Computed values

Task: estimate the r²SCAN result for Pb3TiO6 in Cmc21.
Answer: lead 6s occupation number per atom 1.5, band center ε_6s − E_VBM of occupied Pb states -5.97 eV, lead 6p occupation number per atom 0.9, band center ε_6p − E_VBM of occupied Pb states -3.29 eV, titanium 3d occupation number per atom 2.1 and band center ε_3d − E_VBM of occupied Ti states -2.82 eV

Task: estimate the r2SCAN+U result for monoclinic AgCu4F8 in C2/m, #12.
Answer: silver 4d occupation number per atom 10, centroid of the occupied Ag 4d PDOS (E_F = 0) -2.59 eV, copper 3d occupation number per atom 9.3, centroid of the occupied Cu 3d PDOS (E_F = 0) -4.30 eV, fluorine 2p occupation number per atom 5.7 and centroid of the occupied F 2p PDOS (E_F = 0) -5.92 eV

Task: estimate the r2SCAN+U result for monoclinic Ce2W3O12 in C2/c, #15.
Answer: oxygen 2p occupation number per atom 4.8 and band center ε_2p − E_VBM of occupied O states -4.73 eV

Task: estimate the r²SCAN result for orthorhombic HfCoAl4 in Pmma, #51.
Answer: hafnium 5d occupation number per atom 3.2, centroid of the occupied Hf 5d PDOS (E_F = 0) -2.59 eV, cobalt 3d occupation number per atom 8.1, centroid of the occupied Co 3d PDOS (E_F = 0) -2.30 eV, aluminum 3p occupation number per atom 2.2 and centroid of the occupied Al 3p PDOS (E_F = 0) -4.26 eV

Task: estimate the r2SCAN+rVV10 result for rhombohedral K4Pu3TiSe8 in R-3m, #166.
Answer: potassium 3p occupation number per atom 6.0, band center ε_3p − E_VBM of occupied K states -14.30 eV, plutonium 6d occupation number per atom 2.0, plutonium 5f occupation number per atom 5.3, band center ε_5f − E_VBM of occupied Pu states -0.77 eV and titanium 3d occupation number per atom 2.5

Q: What does r²SCAN give for Sc2HfZrP4 in P2/m?
A: The scandium 3d occupation number per atom is 1.9, the centroid of the occupied Sc 3d PDOS (E_F = 0) is -3.27 eV, the hafnium 5d occupation number per atom is 3.0, the zirconium 4d occupation number per atom is 3.0, the phosphorus 3p occupation number per atom is 3.9 and the centroid of the occupied P 3p PDOS (E_F = 0) is -3.76 eV.

Q: What does r²SCAN give for Ho3Rh3Ga8 in Immm?
A: The gallium 4p occupation number per atom is 2.2 and the centroid of the occupied Ga 4p PDOS (E_F = 0) is -3.36 eV.

Task: estimate the r²SCAN result for orthorhombic LuNiSn4 in Cmmm, #65.
Answer: tin 5s occupation number per atom 1.4, centroid of the occupied Sn 5s PDOS (E_F = 0) -7.68 eV, tin 5p occupation number per atom 2.7 and centroid of the occupied Sn 5p PDOS (E_F = 0) -3.59 eV

Task: estimate the r²SCAN result for cubic Ca12MgAg6 in Im-3, #204.
Answer: silver 4d occupation number per atom 9.9 and centroid of the occupied Ag 4d PDOS (E_F = 0) -5.15 eV

Q: What does r²SCAN give for monoclinic Ag2ZnPdF6 in P2_1/c, #14?
A: The fluorine 2p occupation number per atom is 5.7 and the band center ε_2p − E_VBM of occupied F states is -4.35 eV.

Task: estimate the r2SCAN+rVV10 result for Rb2CdSnSe4 in I-42m.
Answer: tin 5p occupation number per atom 2.1, selenium 4p occupation number per atom 4.9 and band center ε_4p − E_VBM of occupied Se states -1.42 eV

Q: What does r2SCAN+U give for rhombohedral Pb3PuO6 in R-3, #148?
A: The lead 6s occupation number per atom is 1.8, the band center ε_6s − E_VBM of occupied Pb states is -5.80 eV, the lead 6p occupation number per atom is 1.0, the band center ε_6p − E_VBM of occupied Pb states is -3.09 eV, the plutonium 6d occupation number per atom is 1.6 and the band center ε_6d − E_VBM of occupied Pu states is -3.97 eV.

Q: What does r²SCAN give for Mg8Ga3Ge2 in Cmmm?
A: The germanium 4p occupation number per atom is 4.4 and the centroid of the occupied Ge 4p PDOS (E_F = 0) is -2.55 eV.

Q: What does r²SCAN give for trigonal BaMnPoO6 in P312, #149?
A: The barium 5p occupation number per atom is 5.9, the band center ε_5p − E_VBM of occupied Ba states is -10.01 eV, the manganese 3d occupation number per atom is 4.8, the band center ε_3d − E_VBM of occupied Mn states is -2.74 eV, the polonium 6p occupation number per atom is 1.3 and the band center ε_6p − E_VBM of occupied Po states is -4.60 eV.

Task: estimate the r²SCAN result for monoclinic Na2Cu2HfSe4 in C2/m, #12.
Answer: copper 3d occupation number per atom 9.8, band center ε_3d − E_VBM of occupied Cu states -2.53 eV, hafnium 5d occupation number per atom 2.7, selenium 4p occupation number per atom 4.9 and band center ε_4p − E_VBM of occupied Se states -3.76 eV

Task: estimate the r2SCAN+rVV10 result for triclinic C15H13N3O5 in P-1, #2.
Answer: carbon 2p occupation number per atom 2.7, band center ε_2p − E_VBM of occupied C states -5.05 eV, hydrogen 1s occupation number per atom 0.6, band center ε_1s − E_VBM of occupied H states -6.05 eV, oxygen 2p occupation number per atom 4.5 and band center ε_2p − E_VBM of occupied O states -4.29 eV

Task: estimate the r²SCAN result for orthorhombic CaNiGeSi in Cmcm, #63.
Answer: nickel 3d occupation number per atom 8.9, centroid of the occupied Ni 3d PDOS (E_F = 0) -2.37 eV, germanium 4s occupation number per atom 1.5, centroid of the occupied Ge 4s PDOS (E_F = 0) -8.84 eV, germanium 4p occupation number per atom 3.3 and centroid of the occupied Ge 4p PDOS (E_F = 0) -2.92 eV

Q: What does r2SCAN+rVV10 give for triclinic C6H6Cl2HgN2O in P-1, #2?
A: The nitrogen 2p occupation number per atom is 3.4, the band center ε_2p − E_VBM of occupied N states is -4.32 eV, the hydrogen 1s occupation number per atom is 0.6, the band center ε_1s − E_VBM of occupied H states is -5.88 eV, the chlorine 3p occupation number per atom is 5.6 and the band center ε_3p − E_VBM of occupied Cl states is -1.32 eV.

Task: estimate the r²SCAN result for cubic MgZrRuIr in F-43m, #216.
Answer: zirconium 4d occupation number per atom 3.0, centroid of the occupied Zr 4d PDOS (E_F = 0) -2.65 eV, ruthenium 4d occupation number per atom 7.7, centroid of the occupied Ru 4d PDOS (E_F = 0) -1.72 eV, iridium 5d occupation number per atom 8.2 and centroid of the occupied Ir 5d PDOS (E_F = 0) -2.62 eV

Task: estimate the r2SCAN+rVV10 result for C10H16BrCuN4Se2 in C2/c.
Answer: nitrogen 2p occupation number per atom 2.9, band center ε_2p − E_VBM of occupied N states -6.93 eV, hydrogen 1s occupation number per atom 0.6, band center ε_1s − E_VBM of occupied H states -6.80 eV, copper 3d occupation number per atom 9.8 and band center ε_3d − E_VBM of occupied Cu states -0.86 eV

Q: What does r²SCAN give for orthorhombic Eu3SiO6 in Cmc2_1, #36?
A: The europium 5d occupation number per atom is 1.1, the centroid of the occupied Eu 5d PDOS (E_F = 0) is -4.18 eV, the europium 4f occupation number per atom is 6.4, the centroid of the occupied Eu 4f PDOS (E_F = 0) is -0.92 eV, the silicon 3p occupation number per atom is 0.9 and the centroid of the occupied Si 3p PDOS (E_F = 0) is -6.00 eV.

Q: What does r2SCAN+rVV10 give for monoclinic Nd2B6O10(OH)4·H2O in C2/c, #15?
A: The oxygen 2p occupation number per atom is 4.9 and the band center ε_2p − E_VBM of occupied O states is -2.85 eV.

Q: What does r²SCAN give for hexagonal Ce2Fe12P7 in P-6, #174?
A: The cerium 5d occupation number per atom is 2.8, the centroid of the occupied Ce 5d PDOS (E_F = 0) is -3.25 eV, the cerium 4f occupation number per atom is 1.1, the centroid of the occupied Ce 4f PDOS (E_F = 0) is -0.88 eV, the iron 3d occupation number per atom is 6.9 and the centroid of the occupied Fe 3d PDOS (E_F = 0) is -2.21 eV.

Task: estimate the r2SCAN+rVV10 result for triclinic C19H14N2O2 in P-1, #2.
Answer: nitrogen 2p occupation number per atom 3.3 and band center ε_2p − E_VBM of occupied N states -4.38 eV

Task: estimate the r2SCAN+rVV10 result for orthorhombic Ba2MgBiSb in Cmc2_1, #36.
Answer: antimony 5s occupation number per atom 1.8, band center ε_5s − E_VBM of occupied Sb states -8.13 eV, antimony 5p occupation number per atom 4.9 and band center ε_5p − E_VBM of occupied Sb states -1.25 eV

Task: estimate the r²SCAN result for orthorhombic Ba4LaTa10O30 in Imm2, #44.
Answer: tantalum 5d occupation number per atom 2.3, centroid of the occupied Ta 5d PDOS (E_F = 0) -6.96 eV, oxygen 2p occupation number per atom 4.9 and centroid of the occupied O 2p PDOS (E_F = 0) -5.65 eV

Task: estimate the r2SCAN+rVV10 result for monoclinic BiCmI6 in C2, #5.
Answer: bismuth 6s occupation number per atom 2.0, band center ε_6s − E_VBM of occupied Bi states -10.06 eV, bismuth 6p occupation number per atom 2.3, number of electrons in occupied 6d states per curium atom 1.9, number of electrons in occupied 5f states per curium atom 7.2 and centre of the filled Cm 5f band with respect to the valence band maximum -2.59 eV

Task: estimate the r²SCAN result for rhombohedral Au3Zn4 in R-3m, #166.
Answer: gold 5d occupation number per atom 9.8, centroid of the occupied Au 5d PDOS (E_F = 0) -5.24 eV, zinc 3d occupation number per atom 10 and centroid of the occupied Zn 3d PDOS (E_F = 0) -7.70 eV

Task: estimate the r²SCAN result for Ta2Ni3Si in P63/mmc.
Answer: tantalum 5d occupation number per atom 4.1, centroid of the occupied Ta 5d PDOS (E_F = 0) -2.61 eV, nickel 3d occupation number per atom 8.8, centroid of the occupied Ni 3d PDOS (E_F = 0) -2.59 eV, silicon 3p occupation number per atom 3.2 and centroid of the occupied Si 3p PDOS (E_F = 0) -4.51 eV

Q: What does r²SCAN give for rhombohedral Li8Hg3 in R-3m, #166?
A: The mercury 5d occupation number per atom is 10 and the centroid of the occupied Hg 5d PDOS (E_F = 0) is -7.52 eV.

Task: estimate the r2SCAN+rVV10 result for triclinic RhPS4 in P-1, #2.
Answer: rhodium 4d occupation number per atom 7.9, band center ε_4d − E_VBM of occupied Rh states -2.42 eV, phosphorus 3p occupation number per atom 2.8, sulfur 3p occupation number per atom 4.4 and band center ε_3p − E_VBM of occupied S states -3.26 eV

Q: What does r2SCAN+U+rVV10 give for triclinic KTiI3 in P1, #1?
A: The potassium 3p occupation number per atom is 6.0, the band center ε_3p − E_VBM of occupied K states is -14.32 eV, the titanium 3d occupation number per atom is 2.7, the band center ε_3d − E_VBM of occupied Ti states is -1.19 eV, the iodine 5p occupation number per atom is 5.5 and the band center ε_5p − E_VBM of occupied I states is -2.78 eV.